Computed values

| Compound | Symmetry | Method | net magnetization [μB per atom] |
|---|---|---|---|
| Ca3IrO5 | Pmma, no. 51 | r2SCAN+rVV10 | 0.00 |
| Ag3ScZrTe5 | C2/m | r2SCAN+rVV10 | 0.00 |
| LuFe | Cmcm, no. 63 | r2SCAN meta-GGA | 0.00 |
| Mg4CoFe10O20 | C2/c, no. 15 | r2SCAN+U | 0.09 |
| CuGa2Si2N5 | Cmc21, no. 36 | r2SCAN meta-GGA | 0.00 |
| LiBaB8 | P4mm, no. 99 | r2SCAN meta-GGA | 0.00 |
| Hf3Se | Cmcm, no. 63 | r2SCAN meta-GGA | 0.00 |
| YScAl2O6 | Pmc21, no. 26 | r2SCAN meta-GGA | 0.00 |
| NiSn2O5 | Cmcm, no. 63 | r2SCAN+U+rVV10 | 0.00 |
| Ti4MnInGa2 | P4/mmm | r2SCAN meta-GGA | 0.07 |
| Ba3YInSb4 | C2/m | r2SCAN meta-GGA | 0.00 |
| YNiHgZn3 | R3m, no. 160 | r2SCAN meta-GGA | 0.00 |
| BaGe2O4 | P3, no. 143 | r2SCAN meta-GGA | 0.00 |
| Cu3GeO5 | P-1, no. 2 | r2SCAN meta-GGA | 0.00 |
| Na2MnCoH6 | Fm-3m, no. 225 | r2SCAN meta-GGA | 0.60 |
| CoIr | P4/mmm, no. 123 | r2SCAN meta-GGA | 0.00 |
| V3Fe2C2 | I4/mmm | r2SCAN meta-GGA | 0.43 |
| LaCoInO5 | P21/c, no. 14 | r2SCAN+U | 0.00 |
| ThC | P3m1 | r2SCAN meta-GGA | 0.00 |
| Ge3C3Sb2 | P3, no. 143 | r2SCAN+rVV10 | 0.00 |
| MnRh3Sb4 | P21, no. 4 | r2SCAN+rVV10 | 0.00 |
| TiIrF5 | P-1, no. 2 | r2SCAN+U | 0.00 |
| FeV(BO3)2 | R32, no. 155 | r2SCAN+U | 0.00 |
| ScHf2ZrTaC5 | R3m, no. 160 | r2SCAN meta-GGA | 0.00 |